Simulation summary

Task: estimate the r2SCAN result for a neutral vacant Hg site in MgSn2HgTe4 [P2/m, No. 10] (32 atoms/cell).
Answer: mean outward relaxation of the nearest neighbours around the defect 0.019 Å and largest displacement of a host atom 0.115 Å

Q: What does HISS give for the (100) surface of Ba2HgSbBi [Cmc21] (7.4 Å film)?
A: The EA is 2.69 eV.

Q: What does HSE06 give for a (100) film of MnAl (film thickness ~8 Å, plane indexed on the ordered lattice, Ga replacing the outermost Al atoms)?
A: The density of states within about 0.2 eV of the Fermi energy is 0.327 states/eV per atom, the spin polarisation near the Fermi level is -22.59 % and the highest spin moment of any atom is 3.988 Bohr magnetons.

Task: estimate the HSE06 result for a (100) film of Rh3Pt7 (~14 Å slab cut parallel to the {110} planes of the cubic parent structure).
Answer: density of states within about 0.2 eV of the Fermi energy 0.964 states/eV per atom

Q: What does r2SCAN-L give for the (100) surface of CaRh2Ge2 [I4/mmm, No. 139] (t_film = 8.2 Å)?
A: The WF is 4.09 eV.

Q: What does PBEsol give for ScHfIr2 [Immm, No. 71]?
A: The θD from elastic constants is 292.7 K.

Q: What does optB88-vdW give for a sheet of PtSe2 [R-3m, No. 166] (number of layers: 5)?
A: The valence band maximum below the vacuum level is 5.11 eV.

Q: What does HSE06 give for the (010) surface of Ba5ZnIn2 [Pbam, No. 55] (t_film = 21.2 Å) (remark: doubtful: it includes the strain energy of another functional's geometry)?
A: The surface energy γ is 0.29 J m⁻².

Task: estimate the r2SCAN result for a Se-on-P substitution in Y8As4P3S [R-3m, No. 166] (1 out of 6).
Answer: density of states within about 0.4 eV of the Fermi energy 0.190 states/eV per atom

Task: estimate the PBEsol result for GaAl3AsPSb2 [Cm, No. 8].
Answer: bulk modulus 63 GPa

Q: What does PBEsol give for a neutral N interstitial in ZrWN [P4/nmm, No. 129] (24-atom supercell, referenced to the pure elements)?
A: The formation enthalpy is -3.19 eV.

Task: estimate the HSE06 result for Ca2Zn3Al [P6_3/mmc, No. 194] (remark: doubtful: it includes the strain energy of another functional's geometry).
Answer: formation energy per atom -0.28 eV atom⁻¹

Q: What does rSCAN give for the (010) surface of anticotunnite Li2S (t_film = 7.5 Å)?
A: The EA is 1.57 eV.

Task: estimate the r2SCAN result for neutral Ga on the Al site (site 3 of 3) in Co6GaAl5 [Cmmm, No. 65] (36 atoms/cell) (remark: doubtful: the average over energy may be far from the value at the Fermi level itself, and can even change the other way).
Answer: density of states within about 0.4 eV of the Fermi energy 0.485 states/eV per atom

Q: What does PBEsol give for Hg substituting for In (site 1 of 5) in Ba2In7Al [C222] (1 in 21)?
A: The substitution energy is -0.12 eV.

Q: What does MVS give for PdAg8 [I4/mmm, No. 139]?
A: The density of states within about 0.2 eV of the Fermi energy is 0.242 states/eV per atom.

Q: What does HSE06 give for the (110) surface of Ta8Sn [I4/mmm] (13.9 Å film)?
A: The WF is 5.06 eV.

Q: What does PET-MAD-S 1.6 (machine-learned potential) give for FrCs3CuBr3 [Amm2, No. 38]?
A: The bulk modulus is 9 GPa.

Q: What does BEEF-vdW give for a neutral vacant Zr site in Hf2Zr2N3 [P-1, No. 2] (28-atom supercell, referenced to the pure elements) (remark: doubtful: it includes the strain energy of another functional's geometry)?
A: The formation enthalpy is 2.83 eV.

Q: What does HISS give for Hf5Zr2C3N4 [Cm, No. 8]?
A: The density of states within about 0.4 eV of the Fermi energy is 0.185 states/eV per atom.

Task: estimate the optB88-vdW result for a neutral vacant O site (next to 2 Ca and 3 In) in CaIn2O4 [Cmcm, No. 63] (28-atom supercell, referenced to the pure elements) (remark: doubtful: it includes the strain energy of another functional's geometry).
Answer: formation enthalpy 4.62 eV

Q: What does r2SCAN give for neutral Cu in an interstitial position in Ge7S2Se2Te3 [Cm, No. 8] (56-atom supercell, referenced to the pure elements) (remark: doubtful: it includes the strain energy of another functional's geometry)?
A: The formation enthalpy is 1.84 eV.

Q: What does HSE06 give for Sr2CaSnTe4 [P2/m, No. 10]?
A: The calculated widest band gap in the vicinity of the Fermi level is 2.304 eV and the calculated energy of the lowest unoccupied state relative to the highest occupied state is 2.304 eV.

Q: What does PBEsol give for Ru4Ir3RhCo6 [Pm, No. 6]?
A: The density is 13.64 g/cc, the avg. NN distance rNN is 2.537 Å, the cell parameter a is 4.553 Å, the unit-cell parameter b is 2.629 Å, the unit cell dimension c is 14.70 Å and the lattice parameter β (conventional cell) is 95.94 deg.

Q: What does PBEsol give for a (101) film of CoAu5 (~11 Å slab cut parallel to the {331} planes of the cubic parent structure)?
A: The WF is 5.12 eV.

Q: What does SCAN+rVV10 give for the (11-20) surface of Sn2AsTe [R3m, No. 160] (t_film = 8.2 Å)?
A: The density of states within about 0.2 eV of the Fermi energy is 0.191 states/eV per atom.

Task: estimate the PBEsol result for Ti2NbMoFe2 [C2/m, No. 12].
Answer: density of states within about 0.4 eV of the Fermi energy 1.053 states/eV per atom

Q: What does r2SCAN give for Mg substituting for Al in A15 Nb3Al [Pm-3n] (1 in 16)?
A: The substitution energy is 1.82 eV.

Q: What does SOGGA give for a neutral Ni vacancy in LiZrNiIn [F-43m] (32-atom cell)?
A: The calculated widest band gap in the vicinity of the Fermi level is 0.387 eV and the calculated energy of the lowest unoccupied state relative to the highest occupied state is 0.387 eV.

Q: What does HSE06 give for kappa-phase Zr9Mo4O3?
A: The density of states within about 0.4 eV of the Fermi energy is 0.478 states/eV per atom.

Task: estimate the PET-OMAD-S (machine-learned potential) result for Be substituting for Sn in 1T-SnSe2 [P-3m1] (1 in 9) (remark: doubtful: it includes the strain energy of another functional's geometry).
Answer: substitution energy 1.76 eV

Q: What does r2SCAN give for Hf2ZrAl [P4/mmm, No. 123]?
A: The density of states within about 0.4 eV of the Fermi energy is 0.772 states/eV per atom.